Simulation summary

| Crystal | Case | Theory | Hole effective mass (harmonic mean over directions) [m₀] |
|---|---|---|---|
| calcium iodide (CaI2) | isolated sheet | PBE+D3(BJ) | 0.599 |